{"compound": "tetragonal CsSnBrCl2", "space_group": "No. 140", "method": "r²SCAN+rVV10", "electron effective mass [m_e]": 0.17}